With GGA-PBEsol, we obtain for a neutral antimony monovacancy (V_Sb) (site 1 of 3) in a sheet of Sb3GaSe4Te2 (20-site supercell) (remark: doubtful) a work function of 5.15 eV.
Calculations on MoSi2-type CuHf2(001) in I4/mmm (11.2 Å thick layer) with WC (remark: doubtful: it includes the strain energy of another functional's geometry) yield a surface energy σ of 2.74 J/m2.
Calculations on a neutral Ti-on-Cu antisite in TiCu in P-6m2 (36-atom cell, Cu-rich) with PET-OMat-S (machine-learned potential) yield an energy of formation of -0.44 eV.
Calculations on a neutral hydrogen interstitial (H_i) in Ti2ZrN3 in P-3m1 (24-site supercell) with optB88-vdW yield a DOS within ~0.4 eV of EF of 0.380 states/eV per atom.
Calculations on calcium on the lanthanum site (Ca_La) in Ru3LaSi2 in P6/mmm (1 of 6 replaced) with RPBE (remark: doubtful: the cells may differ in a second way, such as a distortion that only some of them made, so their differences needn't come from the stated change) yield a DOS within ~0.4 eV of EF of 0.859 states/eV per atom.
With GGA-PBE, we obtain for a neutral arsenic monovacancy (V_As) in In4SbAs3 in P-43m (32-site supercell) (remark: doubtful) a net spin magnetic moment per cell of 0.001 Bohr magnetons and a maximum atom-resolved spin moment of 0.000 Bohr magnetons.
Calculations on Na2SbPN4 in I-4 with GGA-PBEsol yield a mean clamped-ion dielectric constant of 4.878, a static refractive index n(0) averaged over directions of 2.208 and a ne − no of 0.038.
With PET-MAD-S 1.6 (machine-learned potential), we obtain for Sn4CuAu3 in P-3m1 a cell volume per atom of 21.9 Å^3/atom.